Within r2SCAN+rVV10, the otherwise clean (10-10) surface of wurtzite ZnO at an adsorbed hydrogen coverage of 11.9 atoms nm⁻² (surface unit cell of 1.34 nm²) (remark: a rebuilt layer, which a real surface needn't reach; from a provisional projection) is found to have a mean ICOHP of the intact O–Zn back bonds before modification, for surface O bonded to 1 H of the added atoms of -2.15 eV and a mean ICOHP of the intact O–Zn back bonds after modification, for surface O bonded to 1 added H of -2.07 eV.